First-principles data

With HSE06, we obtain for niobium substituting for hafnium paired with zirconium substituting for hafnium in monoclinic hafnium oxide (P21/c) (remark: shallow levels aren't counted) a highest stable charge of 1 e and a lowest stable charge of -1 e.